Within DFT-r2SCAN, monoclinic B$_4$Fe$_3$Mo in Cm, #8 is found to have a net magnetic moment of 0.87 μB/atom. Within DFT-HSE06, CsRbCdNiF6 in F-43m (collinear AFM, moments changing sign from one (111) plane to the next) is found to have a net magnetic moment of 0.00 μB/atom. cubic Co$_2$ErZr in Fm-3m, #225 ((110)-plane biaxial strain: -1.5%) was studied in HISS, where its net magnetic moment equals 1.07 μB/atom. Within DFT-HSE06, γ′-Ni3Al in Pm-3m (+0.8% uniaxial strain along [111]) is found to have a net magnetic moment of 0.30 μB/atom. When unstrained Ni3Al (L12, Pm-3m) is measured, the saturation moment per atom is 0.0575 μB. B2 MnNi (-1% axial strain in the [001] direction) was studied in WC, where its net magnetic moment equals 2.14 μB/atom. tetragonal Fe$_6$Ni$_2$PdPt in P4mm, #99 ((001)-plane biaxial strain: -3%) was studied in DFT-HSE06, where its net magnetic moment equals 2.07 μB/atom. Within HSEsol, orthorhombic Fe$_2$Te$_3$Tl in Cmcm, #63 (up-down-up-down spin configuration) is found to have a net magnetic moment of 0.00 μB/atom. Mn5FeCo4 in P4/mmm was studied in rVV10, where its net magnetic moment equals 1.88 μB/atom. Within TM, cubic BaFeO$_6$ScSr in F-43m, #216 (constrained to the BaSrLaFeO$_6$ lattice) is found to have a net magnetic moment of 0.30 μB/atom. FeNi2Au in R-3m was studied in DFT-r2SCAN, where its net magnetic moment equals 1.12 μB/atom. Within DFT-HSE06, tetragonal BiLaNdO$_2$ in P4/mmm, #123 is found to have a net magnetic moment of 0.56 μB/atom. Within DFT-r2SCAN, monoclinic Al$_2$Co$_3$NiPtTi$_3$ in Cm, #8 (-3.6% axial strain in the [010] direction) is found to have a net magnetic moment of 0.32 μB/atom. Within DFT-HSE06, CoMn in P4/mmm (on the lattice of IrMn) is found to have a net magnetic moment of 0.87 μB/atom. Within DFT-PBEsol, orthorhombic Al$_2$Co$_6$Fe$_3$In in Immm, #71 (-2.25% axial strain in the [100] direction) is found to have a net magnetic moment of 1.25 μB/atom. Within DFT-PBEsol, KMnCl3 in Pm-3m (at 2 GPa) is found to have a net magnetic moment of 0.00 μB/atom. Co2Al3 in I4/mmm (at 3 GPa) was studied in BLYP, where its net magnetic moment equals 0.19 μB/atom.